Computed values

Bi₂O₂BrI (P4mm) by r2SCAN+D3(BJ) → formation energy from the elements -1.28 eV atom⁻¹
Hf₅ZrN₄O₆ (Cm) by DFT-r2SCAN → formation energy from the elements -2.95 eV atom⁻¹
Hf₄Ir₃RhAs₄ (P4̄3m) by DFT-r2SCAN → formation energy from the elements -1.05 eV atom⁻¹
MoVS₃Se (Cm) by r2SCAN+D3(BJ) → formation energy from the elements -0.98 eV atom⁻¹
NbO2 (P-1) by DFT-PBEsol → formation energy from the elements -2.61 eV atom⁻¹ [measured: NbO2 (I41/a): formation enthalpy -796.2 kJ/mol (298 K)]
Zr₆TiBi₂ (P6̄2m) by DFT (LDA) → formation energy from the elements -0.30 eV atom⁻¹
SrNiGa₃ (I4mm) by r2SCAN+rVV10 → formation energy from the elements -0.47 eV atom⁻¹
Sn₂SiGeO₈ (I4̄m2) by DFT-PBEsol → formation energy from the elements -1.91 eV atom⁻¹